{"formula": "HfGeBr4Cl2(11-1) slab", "sg": "#1", "xc": "r2SCAN meta-GGA", "surface energy γ [J m-2]": 0.1}
{"formula": "W4Sc3CoY4O24(100) slab", "sg": "#1", "xc": "r²SCAN+rVV10", "surface energy γ [J m-2]": 1.4}
{"formula": "Rh2FeSc(100) slab", "sg": "#123", "xc": "r2SCAN meta-GGA", "surface energy γ [J m-2]": 2.0}
{"formula": "Sn3Sb4", "sg": "R-3m", "case": "(10-11) surface", "xc": "r²SCAN+rVV10", "surface energy γ [J m-2]": 0.5}